GGA-PBEsol gives Ni3Al (space group I4/mmm) an isotropic aggregate V_P of 6.280 km/s, a S-wave velocity of the polycrystalline material of 3.142 km/s and a Debye temperature from elastic constants of 472.6 K. When Ni3Al (Pm-3m) is measured, the Debye temperature is 438 K (single crystal, from elastic constants, from elastic moduli, Leibfried method). LDA predicts that tetragonal Al2Ca2Li5 (space group P4/mmm, tetragonal) has a formation enthalpy of -0.02 eV atom⁻¹. HSE predicts that trigonal CuNi2PdSn4 (space group P-3m1, trigonal) has a computed bandgap of 0.00 eV. r²SCAN gives tetragonal Ca3GeO5 (space group I4/mcm, tetragonal) a CBM effective mass of 0.44 mₑ.